Simulation summary

1. Na$_{3}$AgS$_{2}$ [Ibam, no. 72]: HSE06 hybrid DFT calculated bandgap 3.29 eV
2. Ca$_{2}$GaN [Cmcm, no. 63]: r2SCAN+rVV10 E$_{f}$ -0.80 eV atom⁻¹